HSE06 predicts that a regular As-As bond with added H near the interface of Al2O3 on As-terminated In0.5Ga0.5As(001) (1.2 Å into the In0.5Ga0.5As from interface 1, the upper As-terminated (001) face of In0.5Ga0.5As against Al2O3) (remark: one site in one model; shallow levels aren't counted; includes a wider rearrangement of the stack) has a stable charge across the gap of In0.5Ga0.5As of 1 e.